DFT results

- underdense amorphous InGaZnO4 of density 5.53 g/cm³, O atom (bonded to 1 In, 1 Ga and 1 Zn; 3.48 Å from the defect) at an O vacancy (charge +2; the missing O was bonded to 2 In and 1 Zn; nearest metals Zn at 2.8 Å, In at 2.9 Å, Zn at 3.2 Å, In at 3.3 Å and Ga at 3.6 Å): HSE06 on r2SCAN geometries (remark: such values missed their lab check; a learned potential made the glass) quadrupole coupling C_Q of ¹⁷O 5.32 MHz
- amorphous In-Ga-Zn oxide (In:Ga:Zn = 4:2:3), O atom (bonded to 2 In and 2 Zn at 1.98 to 2.13 Å), defect-free, quenched sample 4: HSE06 on r2SCAN geometries (remark: such values missed their lab check; a learned potential made the glass) quadrupole coupling C_Q of ¹⁷O 3.29 MHz
- amorphous In-Ga-Zn oxide (In:Ga:Zn = 2:1:1), O atom (bonded to 3 In and 1 Ga; 3.33 Å from the defect) at interstitial H (charge +1; as a hydroxyl; nearest metals In at 2.6 Å, Ga at 2.6 Å, In at 2.7 Å, Ga at 2.8 Å and In at 2.8 Å): LAK on r2SCAN geometries (remark: such values missed their lab check; a learned potential made the glass; the sign means little, as η is near 1) quadrupole coupling C_Q of ¹⁷O 1.44 MHz
- amorphous InGaO_x (In/Ga = 1/5), O atom (bonded to 3 Ga; 2.91 Å from the defect) at an O vacancy (charge +2; the missing O was bonded to 3 Ga; nearest metals Ga at 2.1 Å, Ga at 2.6 Å, Ga at 2.7 Å, Ga at 3.1 Å and Ga at 3.4 Å): HSE06 on r2SCAN geometries (remark: such values missed their lab check; a learned potential made the glass; includes a lasting rearrangement of the glass) quadrupole coupling C_Q of ¹⁷O 6.87 MHz